With HSE, we obtain for a film with its surfaces parallel to the (112̄0) planes of Ta₂VC₂ (tantalum vanadium carbide) (about 9 Å thick (on the ordered crystal's own axes), with Nb for the outermost Ta) a calculated band gap E_g of 0.00 eV. Calculations on the (100) surface plane of BaMg₂AuSi (barium magnesium gold silicide) (space group I4mm) (9.1 Å film) with HSE yield an electron work function of 3.12 eV. With GGA-PBEsol, we obtain for Co3PdNi6 (space group P21/m) a formation energy per atom of 0.01 eV atom⁻¹. Calculations on BaYCuSe₃ (barium yttrium copper selenide) (space group Cmcm) with r2SCAN+D3(BJ) yield a calculated widest gap in the density of states around E_F of 1.239 eV and a calculated energy gap between occupied and unoccupied states of 1.239 eV. With rSCAN, we obtain for the (001) surface plane of tetragonal barium tungstate (12.5 Å film) an ionisation energy of 7.28 eV. With LDA, we obtain for the (110) surface plane of intermetallic Ta₂MoPd (space group P4/mmm) (11.4 Å film) a calculated band gap E_g of 0.00 eV. Calculations on the (110) surface of CsAuSe3 (space group C2/c) (11.0 Å film) with r2SCAN+rVV10 yield a calculated smallest valence-to-conduction band gap at the same k-point of 1.578 eV. With HSE, we obtain for Ca2Hf3O8 (space group C2/m) (remark: doubtful: it includes the strain energy of another functional's geometry) a formation energy per atom of -3.56 eV atom⁻¹. Calculations on intermetallic Sr₄AgAu₃Bi₄ (space group P4̄3m) with HSE (remark: doubtful) yield an average DOS within approximately ±0.4 eV of the Fermi level of 0.068 states/eV per atom. With HSE, we obtain for ordered Zn₀.₇₅Cd₀.₂₅S₀.₂₅Te₀.₇₅ (space group R3m) a calculated band gap E_g of 1.74 eV. Calculations on the (101̄0) surface plane of intermetallic Fe₂Co₂PtNi (space group P3̄m1) (7.0 Å film) with HSE (remark: doubtful: the cells may differ in a second way, such as a distortion that only some of them made, so their differences needn't come from the stated change) yield an electron work function of 4.62 eV. With r²SCAN, we obtain for the (110) surface plane of Ir₂CoGe₄ (iridium cobalt germanide) (space group C2/m) (9.8 Å film) an electron work function of 4.76 eV. With GGA-PBEsol, we obtain for the neutral point defect V_Zn in intermetallic BaCaZnIn (space group F4̄3m) (32-atom cell) an average DOS within approximately ±0.4 eV of the Fermi level of 0.744 states/eV per atom. Calculations on CaIn2Te3S (space group C2) with r²SCAN yield a formation energy per atom of -0.86 eV atom⁻¹. Calculations on Nb substituting for Zr (next to 12 Zr) in MgZr3 (space group P4/mmm) (1 in 27) with r²SCAN yield a cell length a of 3.147 Å, a lattice parameter c of 9.279 Å, an average distance from the impurity site to the 12 nearest atoms of 3.123 Å and a relative change in mean atomic volume of -0.605 %. With r2SCAN+D3(BJ)-ATM, we obtain for Ag₂ZnSiTe₄ (space group I4̄) a calculated widest gap in the density of states around E_F of 1.081 eV and a calculated energy gap between occupied and unoccupied states of 1.081 eV. Calculations on MgCo₂P₂ (magnesium cobalt phosphide) (space group Fmmm) with GGA-PBEsol yield an atomic volume of 12.5 Å3/atom. Calculations on the (110) surface of Rb2IrO2F4 (space group C2/m) (20.7 Å film) with r²SCAN yield a γ_surf of 0.25 J m-2. With GGA-PBEsol, we obtain for RbNbCl₆ (rubidium niobium chloride) (space group R3̄) a static dielectric constant ε_0 of 10.2. With SOGGA, we obtain for Ba₂UMnS₂O₄ (space group I4/mmm) a direction-averaged hole mass m_h (harmonic mean) of 1.289 m0 and a largest local magnetic moment (spin contribution) of 4.255 μ_B. Calculations on HfNb₂AlC₂ (hafnium niobium aluminum carbide) (space group P6₃/mmc) with GGA-PBEsol yield an average DOS within approximately ±0.4 eV of the Fermi level of 0.297 states/eV per atom, a G_H of 138.1 GPa, a Young's modulus E in the Hill approximation of 337.1 GPa, a single-crystal elastic constant C11 of 380.1 GPa, a single-crystal elastic constant C12 of 109.1 GPa and a single-crystal elastic constant C13 of 125.3 GPa. With r²SCAN, we obtain for Bi substituting for V in HfVO4 (space group C2/m) (1 in 6) a total magnetic moment per cell of 4 μ_B and a largest local magnetic moment (spin contribution) of 0.803 μ_B. Calculations on Cs3RbAg2Bi2 (space group Pm) with HSE yield a calculated widest gap in the density of states around E_F of 1.330 eV and a calculated energy gap between occupied and unoccupied states of 1.330 eV. With r²SCAN, we obtain for the neutral point defect Bᵢ in intermetallic Mg₂AuIn (space group P4/mmm) (32-atom cell) a maximum displacement of a host atom from its unrelaxed position of 0.365 Å.